## TiNbRu4Al2 (space group R-3m)
DFT-PBE results
remark: doubtful: it includes the strain energy of another functional's geometry
energy of formation: -0.70 eV per atom

## Cd4TeSe2S (space group P-42m, tetragonal)
DFT-PBE results
mean electron mass: 0.05 electron masses

## CaNi2Si2 (space group I4/mmm, tetragonal), (100) facet, 7.9 Å slab
MACE-MPA-0 (machine-learned potential) results
surface energy: 1.29 J/m²

## CuPt-ordered In2PAs (space group R3m), Pb substituting for In (next to 3 As and 1 P), 1 in 14
DFT-PBE results
calculated gap between filled and empty levels: 0.000 eV

## tantalum phosphide (TaP) (space group I41md, tetragonal), (110) facet, 4.7 Å slab
DFT-PBE results
surface energy: 2.01 J/m²

## InGaAlAs3 (space group P63mc), (10-10) surface, 3.5 Å film
DFT-r2SCAN results
ionization potential: 5.34 eV

## PZT 50/50 (Pb2ZrTiO6) (space group Amm2, orthorhombic), (010) facet, 4.0 Å slab
DFT-PBEsol results
surface energy: 1.10 J/m²

## hcp indium, substitutional Mg, 1 out of 36
DFT-r2SCAN results
lattice constant a: 3.329 Å
lattice constant c: 5.473 Å
mean distance from the doped site to its 12 nearest neighbours: 3.305 Å
change in volume per atom: -0.617 %

## MgZn3S3Se (space group R3m, rhombohedral), In replacing Zn (next to 4 S), 1 out of 12
DFT-PBEsol results
remark: doubtful: the moment doesn't fit the electron count, so bands are partly filled on this k-mesh
net spin moment of the cell: 0.684 μB
largest spin moment on one atom: 0.161 μB

## PtAg3 (space group Pm-3m, cubic), (111) facet, 9.3 Å slab
PW91 results
work function: 4.83 eV

## Ge3Si3N8 (space group P-6, hexagonal), neutral Ge-site vacancy, calculated in a cell of 28 atoms
DFT-PBE results
net spin moment of the cell: 3.955 μB
largest spin moment on one atom: 0.322 μB

## GeSnSiN4 (space group Cm)
r2SCAN+rVV10 results
mean electron mass: 0.19 electron masses

## SrMgSeTe (space group R3m, rhombohedral), (11-20) facet, 4.3 Å slab
DFT-PBE results
electron affinity: 2.64 eV

## CuCrS2 (space group R3m), Te substituting for S (4-fold site), 1 in 14
revTPSS results
remark: doubtful: it includes the strain energy of another functional's geometry
substitution energy: 1.43 eV

## MoSSe (space group P-3m1, trigonal), two-dimensional (2D) nanosheet, 2-layer slab
HSE06@PBE results
ionization potential: 5.95 eV

## NbW2S6 (space group Cm, monoclinic)
PBE+D3(BJ) results
mean spacing of the layers: 5.894 Å

## tetragonal WO3 (space group P4/ncc), N substituting for O (next to 1 W), 8.33% N
r2SCANh results
calculated gap between filled and empty levels: 0.000 eV
net spin moment of the cell: 1 μB
largest spin moment on one atom: 0.546 μB

## chromium disulfide (CrS2) (space group I-42d, tetragonal), (110) facet, 7.2 Å slab
DFT (LDA) results
remark: doubtful: the cells may differ in a second way, such as a distortion that only some of them made, so their differences needn't come from the stated change
work function: 5.51 eV

## Nb2SSe3 (space group P-6m2, hexagonal)
DFT-r2SCAN results
remark: doubtful
density of states within about 0.4 eV of the Fermi level: 0.692 states/eV per atom

## potassium fluoride (KF) (space group Fm-3m, cubic), (110) facet, 9.4 Å slab
DFT-PBEsol results
ionization potential: 5.63 eV
lab value: KF (Fm-3m): ionisation energy = 10.44 eV (photoelectric threshold)

## WMoTe4 (space group Cm), sheet, 1 layer
DFT (LDA) results
calculated smallest direct gap: 1.149 eV

## rutile (titania), (100) facet, 4.6 Å slab
optB86b-vdW results
electron affinity: 4.99 eV
lab value: TiO2 (rutile, P42/mnm): electron affinity = 3.9 eV (approximate)

## NiAs-type scandium monotelluride, Y replacing Sc, 1-in-18 doping, with +1% equibiaxial strain parallel to (0001)
PET-OMat-S (machine-learned potential) results
substitution energy: -0.23 eV

## Sn4S5Te3 (space group R3m, rhombohedral)
PET-OMat-S (machine-learned potential) results
shear modulus (Hill average): 16.24 GPa
Young's modulus (Hill average): 41.99 GPa
elastic constant C11: 57.76 GPa
elastic constant C12: 28.01 GPa
elastic constant C13: 19.31 GPa
elastic constant C33: 55.78 GPa